NbWS4 in P-6m2, on the lattice of NbWSe4 / rVV10 / density of states N(E) averaged over approximately EF ± 0.2 eV 0.520 states/eV per atom / polycrystalline shear modulus in the Voigt-Reuss-Hill approximation 19.06 GPa / aggregate Young's modulus Y (VRH) 44.99 GPa / elastic modulus C11 137.0 GPa / elastic modulus C12 39.80 GPa / elastic modulus C13 -3.55 GPa
PtNi in Pm3̄m / PBE (remark: doubtful: the cell is unstable against strain in DFT) / elastic modulus C11 176.5 GPa / elastic modulus C12 240.4 GPa / elastic modulus C44 133.3 GPa